In2O3 in the Ia-3 structure with 2.08% substitution of O by F (9.5×10²⁰ cm⁻³), periodic dopants in charge state q = 0, undoped lattice parameters from r2SCAN, w/o SOC | DFT (r2SCAN) (remark: the same calculation in HSE06 missed its lab check) | Burstein–Moss shift of the undoped host at the same electron concentration in the rigid-band approximation: 1.221 eV | Drude effective mass of the dopant-free host with as many conduction electrons, modelled with rigid bands: 0.389 m₀ | ħω_p (unscreened, undoped host in the RBA, equal electron density): 1.84 eV
the reaction cyclo[C(CH2CH3)(SiI2)CHCHCHCH]* → cyclo[C(CH2CH3)(SiI)CHCHCHCH]* + I* on Si-terminated NiSi2(111) | harmonic transition-state theory on optB88-vdW//rev-vdW-DF2 (remark: the same calculation in rev-vdW-DF2 missed its lab check on barriers) | log10 of the rate constant of the forward reaction in s⁻¹ at 200 °C: 8.1 | log10 of the rate constant of the forward reaction in s⁻¹ at 300 °C: 8.9 | log10 of the rate constant of the forward reaction in s⁻¹ at 400 °C: 9.5 | lg(k_rev/s⁻¹) at 300 °C, site-normalised, unit coverages: 3.5
initially bare Cu(110), after adsorbing 2.8 S per nm², reaction H2S(g) → S(surface) + H2(g), 0.72 nm² cell | r²SCAN+rVV10 (remark: this method missed its lab check) | integral reaction energy at this coverage, averaged from zero coverage: -1.98 eV
interfacial Cl at coincident Mo(110)/3C-SiC(111) (Si-terminated), substitutional on Mo (1.5 Å from the interface plane, one solute per 0.84 nm²), 6:5 commensurate cells, misorientation 19.5°, SiC strains 2.3% and 0.2% | DFT (r2SCAN) (remark: not checked against measurements; an idealized interface, with no sites tried inside the SiC) | solute segregation energy, referenced to a substitutional site in bulk Mo (negative values favour segregation): -2.19 eV
amorphous Ga2O3, metal with the most spin at interstitial H (charge 0; with one electron trapped on metals) | HSE06 on r²SCAN geometries (remark: not checked against measurements; a learned potential made the glass; this method's Ga and In couplings were 30 to 70% too small in two measured radicals; the isotropic part lacks core polarization; such forms are almost never the stable ones; some sites may ionize in a larger cell) | isotropic ⁶⁹Ga hyperfine coupling (mean over 4 sites where that is Ga): 2858 MHz | isotropic ⁶⁹Ga hyperfine coupling (lowest of 4 sites where that is Ga): 2513 MHz | isotropic ⁶⁹Ga hyperfine coupling (highest of 4 sites where that is Ga): 3325 MHz | scatter (1σ) of the isotropic ⁶⁹Ga hyperfine coupling (over 4 sites where that is Ga): 350 MHz
Co/Si-terminated CoSi(100) bearing a Me-amd adlayer, 1.56 nm² cell, Me-amd: N,N'-dimethylacetamidinate | RPBE//rev-vdW-DF2 (remark: not checked against measurements) | adsorbate formation energy, averaged over all adsorbates at 0.6/nm², with respect to CH4(g), NH3(g) and H2(g): 4.34 eV | adsorbate formation energy, averaged over all adsorbates at 1.3/nm², with respect to CH4(g), NH3(g) and H2(g): 4.46 eV | adsorbate formation energy, averaged over all adsorbates at 1.9/nm², with respect to CH4(g), NH3(g) and H2(g): 4.52 eV | adsorbate formation energy, averaged over all adsorbates at 2.6/nm², with respect to CH4(g), NH3(g) and H2(g): 4.62 eV | adsorbate formation energy, averaged over all adsorbates at 3.2/nm², with respect to CH4(g), NH3(g) and H2(g): 5.15 eV | adsorbate formation energy, averaged over all adsorbates at 3.8/nm², with respect to CH4(g), NH3(g) and H2(g): 5.47 eV
Σ3 (771)/(113)[1-10] asymmetric tilt boundary in a diamond-cubic Si bicrystal | hybrid DFT (HSE06) (remark: from thin grains and few k-points, so it can be tenths of an eV off; the two grains' band edges are offset, which narrows the gap) | calculated electronic band gap: 0.75 eV | E_HOMO − E_VBM,bulk: 0.25 eV | lowest unoccupied level measured from the bulk CBM: -0.08 eV
the gas-phase silylation Ru(EtCp)(dmpd) + SiH4 → Ru(EtCp)(SiH3) + Hdmpd, Hdmpd: 2,4-dimethyl-1,3-pentadiene, dmpd: 2,4-dimethylpentadienyl | transition-state theory with Eckart tunneling on PBE0-D3(BJ)//ωB97X-D3(BJ) (remark: not checked against measurements; in ωB97M-V at 300 °C it's limited by the products' separation, so only an upper bound) | decadic logarithm of the reaction rate constant in cm³ per molecule per second at 100 °C in the high-pressure limit: -34.4 | decadic logarithm of the reaction rate constant in cm³ per molecule per second at 200 °C in the high-pressure limit: -28.2 | decadic logarithm of the reaction rate constant in cm³ per molecule per second at 300 °C in the high-pressure limit: -24.1 | decadic logarithm of the reaction rate constant in cm³ per molecule per second at 400 °C in the high-pressure limit: -21.3